DFT results

| Compound | Symmetry | System | Theory | Remark | Substitution energy [eV] |
|---|---|---|---|---|---|
| TiSn₃S₆Te₂ | P3m1, trigonal | point defect Cl(S) (site 3 of 6), on 1 of 24 sublattice sites | r2SCAN+D3(BJ) | - | -0.03 |
| Y2Ir3Rh | R-3m | Co substituting for Rh, 1 in 4 | r2SCAN | - | 0.94 |
| Cd₆SSe₂Te₃ | Cm, monoclinic | point defect Hg(Cd) (site 5 of 6), on 1 of 18 sublattice sites | PBEsol | - | 0.81 |
| Ta₂Nb₄As₃P₃ | Cm, monoclinic | vanadium replacing Nb (site 1 of 4), on 1 of 12 sublattice sites | PBEsol | - | 0.54 |
| LaYAg₂ | Fm-3m, cubic | point defect Pt(Ag), on 1 of 16 sublattice sites | MS-B86bl | doubtful: it includes the strain energy of another functional's geometry | -1.68 |
| In2GaAl3As6 | P1 | Tl substituting for Ga, 1 in 4 | r2SCAN+SOC | doubtful: it includes the strain energy of another functional's geometry | 1.04 |
| Ta₃Si₅C₈ | Pm, monoclinic | point defect In(Si) (site 3 of 5), on 1 of 10 sublattice sites | r2SCAN | - | 1.15 |
| Y₂RhSi₂ | C2/m, monoclinic | point defect Pt(Rh), on 1 of 6 sublattice sites | PET-OMAD-S (machine-learned potential) | - | -0.29 |
| Al2TeSe4 | I4/m | Cl substituting for Se, 1 in 16 | MS2 | doubtful: it includes the strain energy of another functional's geometry | 0.21 |
| corundum-type In₂S₃ | - | point defect Bi(In), on 1 of 16 sublattice sites | SevenNet-0 (machine-learned potential) | - | 0.53 |
| La2NiGa8 | Cmmm | Zn substituting for Ga (site 2 of 3), 1 in 24 | LDA | doubtful: it includes the strain energy of another functional's geometry | 0.33 |
| Cu₁₁Sb₃ | Pm, monoclinic | point defect Pd(Cu) (site 6 of 6), on 1 of 22 sublattice sites | SCAN+rVV10 | doubtful: it includes the strain energy of another functional's geometry | -0.69 |